DFT results

[DFT (PBE)] Bi₂SbAs₃Se₂Te₇, 2D slab: energy of mixing from Bi2Sb4Se2Te7 and Bi2As4Se2Te7 as such sheets = -1.041 meV/atom
[DFT (PBEsol)] InBiC3N6 (R3c): lattice constant a = 6.410 Å, lattice constant c = 29.24 Å